[DFT (LDA)] HgSe (Pnma, orthorhombic), ultrathin sheet, N = 3 layers: VBM depth below vacuum = 5.29 eV [experimental value: HgSe (F-43m): ionisation energy = 5.8 eV (photoelectric threshold)]
[PBEsol+D3(BJ)] Na₂InGaSe₄ (I4̄, tetragonal), (100)-oriented surface, 16.8 Å thick film: VBM depth below vacuum = 5.51 eV
[BLYP] Tl₂HfSe₃ (P2₁/m, monoclinic), (010)-oriented surface, 5.9 Å thick film: VBM depth below vacuum = 5.04 eV
[DFT-PBEsol] BaGaAlTe₄ (P4/nbm, tetragonal), (100)-oriented surface, 8.4 Å thick film: VBM depth below vacuum = 5.45 eV
[HISS] PdZnF₆ (R3̄, rhombohedral), (112̄0)-oriented surface, 12.5 Å thick film: VBM depth below vacuum = 11.37 eV
[r²SCAN+SOC] CdSnAsSb (R3m, rhombohedral), (112̄0)-oriented surface, 4.4 Å thick film: VBM depth below vacuum = 5.20 eV
[HSEsol+SOC] SrCa3Ge2 (Pmc21), (110) surface, 8.5 Å film: VBM depth below vacuum = 2.58 eV
[DFT (r2SCAN)] ScCuOS (R3̄m, rhombohedral), (112̄0)-oriented surface, 7.2 Å thick film: VBM depth below vacuum = 5.05 eV
[DFT-PBEsol] Bi₃AsSe₃ (P2₁/m, monoclinic), (010)-oriented surface, 8.4 Å thick film: VBM depth below vacuum = 4.97 eV
[EV93] SrZnO₂ (R3̄m, rhombohedral), (112̄0)-oriented surface, 5.7 Å thick film: VBM depth below vacuum = 3.87 eV
[DFT-PBEsol] HCoOCl (P63mc), (11-20) surface, 4.9 Å film: VBM depth below vacuum = 5.97 eV
[r²SCAN+D3(BJ)] TaMo3ReS10 (Cm), sheet, 1 layer: VBM depth below vacuum = 5.43 eV
[HISS] TeSe₂, ultrathin sheet: VBM depth below vacuum = 6.19 eV
[HSE03] CsCl₂ (C2/m, monoclinic), (010)-oriented surface, 9.4 Å thick film: VBM depth below vacuum = 6.50 eV
[HSE12] chalcopyrite ZnSnN₂, (110)-oriented surface, 6.7 Å thick film: VBM depth below vacuum = 6.28 eV
[r²SCAN+rVV10] CoC₄N₂H₄Cl₂, neutral N antisite on the C site in a sheet, 26 atoms per supercell (remark: doubtful): VBM depth below vacuum = 4.96 eV